When YScTeO6 (P-31c) is calculated with DFT (r2SCAN), the ε_inf is 3.76, the ionic contribution to the dielectric constant is 9.92, the RI is 1.94, the linear birefringence is 0.132, the reflectance in the transparent region below the gap is 0.102 and the electronic dipole polarizability is 13.3 Å³ per formula unit.
We ran hybrid DFT (HSE06) on CuMg3O4 (Pm-3m) and found that its ε_inf is 3.98, its RI is 1.99, its linear birefringence is 0.000, its reflectance in the transparent region below the gap is 0.110 and its electronic dipole polarizability is 8.81 Å³ per formula unit.
When FeSnWO6 (C2/c) is calculated with hybrid DFT (HSE06), the ε_inf is 5.33, the RI is 2.31, the linear birefringence is 0.326, the reflectance in the transparent region below the gap is 0.157 and the electronic dipole polarizability is 14.3 Å³ per formula unit.
When Ca2InGaS5 (Cmc21) is calculated with DFT (r2SCAN), the ε_inf is 5.78, the ionic contribution to the dielectric constant is 11.0, the RI is 2.40, the linear birefringence is 0.076, the reflectance in the transparent region below the gap is 0.170 and the electronic dipole polarizability is 28.6 Å³ per formula unit.
We ran hybrid DFT (HSE06) on Ga7AlP8 (F-43m) and found that its ε_inf is 8.68, its RI is 2.95, its linear birefringence is 0.000, its reflectance in the transparent region below the gap is 0.243 and its electronic dipole polarizability is 55.8 Å³ per formula unit.
We ran DFT (r2SCAN) on Ba3Ca2Si2N6 (C2/c) and found that its ε_inf is 5.36, its ionic contribution to the dielectric constant is 12.3, its RI is 2.31, its linear birefringence is 0.044, its reflectance in the transparent region below the gap is 0.157 and its electronic dipole polarizability is 31.6 Å³ per formula unit.
We ran hybrid DFT (HSE06) on Li3Y(BO3)2 (P21/c) and found that its ε_inf is 2.71, its RI is 1.64, its linear birefringence is 0.064, its reflectance in the transparent region below the gap is 0.059 and its electronic dipole polarizability is 10.6 Å³ per formula unit.
We ran r2SCAN and r2SCAN+rVV10 on SnSiS3 (P21/c) and found that its ε_inf is 6.40, its ionic contribution to the dielectric constant is 11.4, its RI is 2.53, its linear birefringence is 0.310, its reflectance in the transparent region below the gap is 0.188 and its electronic dipole polarizability is 18.5 Å³ per formula unit.
We ran DFT (r2SCAN) on HfSn(BO3)2 (R-3) and found that its ε_inf is 4.12, its ionic contribution to the dielectric constant is 69.7, its RI is 2.03, its linear birefringence is 0.089, its reflectance in the transparent region below the gap is 0.116 and its electronic dipole polarizability is 14.7 Å³ per formula unit.
We ran hybrid DFT (HSE06) on Ca6AlN5 (P63/mcm) and found that its ε_inf is 4.64, its RI is 2.15, its linear birefringence is 0.056, its reflectance in the transparent region below the gap is 0.134 and its electronic dipole polarizability is 27.1 Å³ per formula unit.
We ran r2SCAN and r2SCAN+rVV10 on RbLiBr2 (Cmcm) (remark: has imaginary modes) and found that its ε_inf is 2.64, its RI is 1.62, its linear birefringence is 0.002, its reflectance in the transparent region below the gap is 0.057, its electronic dipole polarizability is 10.3 Å³ per formula unit and its max. polar LO freq. is 372 1/cm.
We ran hybrid DFT (HSE06) on La2N2Te (C2/c) and found that its ε_inf is 8.75, its RI is 2.96, its linear birefringence is 0.136, its reflectance in the transparent region below the gap is 0.245 and its electronic dipole polarizability is 19.0 Å³ per formula unit.
We ran r2SCAN and HSE06 on CuP2O6 (C2/c) and found that its ε_inf is 2.70, its ionic contribution to the dielectric constant is 2.94, its RI is 1.64, its linear birefringence is 0.069, its reflectance in the transparent region below the gap is 0.059 and its electronic dipole polarizability is 9.27 Å³ per formula unit.
When RuSeS (P213) is calculated with DFT (r2SCAN), the ε_inf is 15.5, the ionic contribution to the dielectric constant is 3.80, the RI is 3.93, the linear birefringence is 0.000, the reflectance in the transparent region below the gap is 0.354 and the electronic dipole polarizability is 9.66 Å³ per formula unit.
We ran hybrid DFT (HSE06) on MnTiVSe2S2 (Cm) and found that its ε_inf is 11.7, its RI is 3.43, its linear birefringence is 0.770, its reflectance in the transparent region below the gap is 0.300 and its electronic dipole polarizability is 25.1 Å³ per formula unit.
We ran r2SCAN+U and HSE06 on PbCo3(P2O7)2 (P21/c) and found that its ε_inf is 3.15, its ionic contribution to the dielectric constant is 9.26, its RI is 1.77, its linear birefringence is 0.037, its reflectance in the transparent region below the gap is 0.078 and its electronic dipole polarizability is 25.7 Å³ per formula unit.